At the DFT (r2SCAN) level, Ag3PtAu4Al8 (space group P1) (remark: doubtful: the cell and its end members may not have kept one structure) shows a mixing enthalpy with respect to P-1 AgAuAl2 and P-1 PtAuAl2 of 1.414 meV atom⁻¹.